Formula & System & Theory & Remark & Result \\
\hline
clean TiN(100) & MoF6 adsorbed on a full inhibitor layer of pyridine (bound by pyridine → C5H4N* + ½ H2; 4.5 per nm²), 1.78 nm² cell, gas at 10 Pa & transition-state theory on optB88-vdW//r2SCAN+rVV10 & not checked against measurements; each molecule is taken to wait as the bound ion; its electronic state is in doubt; the adsorbed precursor is ionized, so this holds only at about one per cell; with estimated vibrations & log10(θ) at adsorption-desorption equilibrium for the intact molecule, 400 °C, reactions ignored 0.0 \\
gaseous Rh(SiH3)(CO)4 & name: tetracarbonyl(silyl)rhodium & binary-encounter-Bethe (BEB) theory on Hartree-Fock orbitals with an ωB97M-V threshold & not checked against measurements; Hartree-Fock's electronic state may differ from DFT's & electron-impact total ionization cross section (TICS) at 70 eV 18.5 Å²; electron-impact total ionization cross section (TICS) at 100 eV 18.7 Å²; electron-impact total ionization cross section (TICS) at 200 eV 15.8 Å²; electron-impact total ionization cross section (TICS) at 500 eV 9.72 Å²; electron-impact total ionization cross section (TICS) at 1000 eV 6.01 Å² \\